Q: What does PBEsol give for Ni substituting for Cu in Co2AgCu (space group I4/mmm) (1 in 9)?
A: The energy of substitution is -0.13 eV.

Task: estimate the rVV10 result for Sn2TeS6 (space group P-31m, No. 162).
Answer: compression modulus 34 GPa